AlGa2InO6 in R3, +2% strain along [0001], no Poisson relaxation; HSE06@PBE; calculated band gap: 3.86 eV
KLiBi2O6 in R3m, on the lattice of KLiNb2O6; LAK; calculated band gap: 0.00 eV
Li7AgO4 in P-43m, on the lattice of NaLi7O4; GW (G0W0 from PBEsol); calculated band gap: 4.30 eV
Mg2GaAlIn2O8 in Pm, +2% uniaxial deformation along [001]; PBE; calculated band gap: 2.10 eV